{"compound": "baddeleyite-type HfO2", "system": "defect pair of a barium dopant on a hafnium site and interstitial fluorine, charge 0, spin 1/2, about C1 symmetry, nucleus: O with 3 Hf at 2.05 to 2.16 Å and 1 O at 2.33 Å, 2.33 Å from the atom with the most spin", "method": "HSE", "remark": "a lower, rearranged state exists", "integrated p spin density inside the atomic PAW sphere [electrons]": 0.161}